Mg2PdSi2 [P4/mbm] | PET-OMAD-S (machine-learned potential) | Voigt–Reuss–Hill shear modulus 42.20 GPa | modulus of elasticity (Hill average) 110.0 GPa | second-order elastic constant C11 204.5 GPa | second-order elastic constant C12 72.65 GPa | second-order elastic constant C13 44.59 GPa | second-order elastic constant C33 132.1 GPa